DFT results

DFT-r2SCAN gives a (001) slab of Bi2PtAuO7 (Imma) a specific surface energy of 0.63 J/m².

DFT-r2SCAN gives the (101) surface of ZnB2O4 (I-4) (remark: may be polar) a specific surface energy of 1.33 J/m².

DFT-r2SCAN gives a (113) slab of MgCoIn (P42/mmc) (remark: perhaps lowered by a distortion) a specific surface energy of 1.19 J/m².

DFT-r2SCAN predicts that a (10-12) slab of Sc3B4S (P-6m2) has a specific surface energy of 1.91 J/m².

r2SCAN+U predicts that a (0001) slab of ScCrTeO6 (P-31c) has a specific surface energy of 1.24 J/m².

r2SCAN+rVV10 gives a (11-24) slab of SrAgAs (P63/mmc) a specific surface energy of 0.93 J/m².

DFT-r2SCAN predicts that a (11-20) slab of BaSr2SbN (P63/mmc) has a specific surface energy of 0.83 J/m².

r2SCAN+rVV10 gives the (102) surface of GeTe3 (P4/mmm) (remark: perhaps lowered by a distortion) a specific surface energy of 0.25 J/m².

r2SCAN+rVV10 gives a (0001) slab of KAl3SnP4 (P3m1) (remark: may be polar) a specific surface energy of 0.50 J/m².

DFT-r2SCAN gives the (001) surface of Co2Pt (Cmcm) a specific surface energy of 1.93 J/m².

DFT-r2SCAN predicts that a (100) slab of WO3 (P21/c) (remark: perhaps lowered by a distortion) has a specific surface energy of 0.64 J/m².

DFT-PBEsol gives the (111) surface of Y4ZrRuRhN (C2) a specific surface energy of 1.42 J/m².